Calculated properties

ordered Hf2Sn0.5Ge0.5 (P4/mcc) was studied in MGGAC, where its density of states within about 0.4 eV of the Fermi level equals 0.379 states/eV per atom.
the (010) Sr2PbO4-type Cd2SnO4 surface (d_slab = 9.9 Å) was studied in HSE, where its mean distance to the nearest neighbour equals 2.091 Å, its distance between the film's outermost nuclei equals 8.555 Å and its shortest distance between two atoms equals 2.021 Å.